CrSnIrO6 in P42nm | r²SCAN+U | site-resolved magnetic moment (Cr): 2.31 μB | site-resolved magnetic moment (Ir): -0.74 μB